Calculated properties

Q: What does hybrid DFT (HSE06) give for WAlS4 (space group Cmmm) (+1.8% shear strain between [100] and [001]) (remark: without LO-TO splitting)?
A: The highest-frequency Γ mode without LO–TO splitting is 449 cm^-1.

Q: What does DFT (PBEsol) give for Al2Ni3As (space group R-3m) (remark: without LO-TO splitting)?
A: The highest-frequency Γ mode without LO–TO splitting is 420 cm^-1.

Task: estimate the SevenNet-0 (machine-learned potential) result for rhombohedral As2Ba4BrH (space group R-3m) (+3% biaxial strain in the (0001) plane) (remark: without LO-TO splitting).
Answer: highest-frequency Γ mode without LO–TO splitting 578 cm^-1

Q: What does MACE-MPA-0 (machine-learned potential) give for elpasolite Cs2CuF6K (remark: without LO-TO splitting)?
A: The highest-frequency Γ mode without LO–TO splitting is 448 cm^-1.

Q: What does DFT (PBEsol) give for rhombohedral Lu2MgO6Rh (space group R-3) (remark: without LO-TO splitting)?
A: The highest-frequency Γ mode without LO–TO splitting is 668 cm^-1.

Q: What does rVV10 give for hexagonal AsClTe (space group P63mc) (+2.4% uniaxial strain along [1-100]) (remark: without LO-TO splitting)?
A: The highest-frequency Γ mode without LO–TO splitting is 240 cm^-1.

Q: What does EAM (force field) give for hexagonal MoNi5 (space group P-62m) (remark: without LO-TO splitting)?
A: The highest-frequency Γ mode without LO–TO splitting is 293 cm^-1.

Task: estimate the hybrid DFT (HSE06) result for Ba2H2O2ClBr (space group P3m1) (on the lattice of Sr2H2O2ClBr) (remark: without LO-TO splitting).
Answer: highest-frequency Γ mode without LO–TO splitting 3846 cm^-1